DFT results

formula; space group; theory; shear modulus [GPa]; Young's modulus [GPa]
BiAsO4; P21/m; r2SCAN; 31; 76
AlGa3N4; Pm, monoclinic; r2SCAN; 118; 296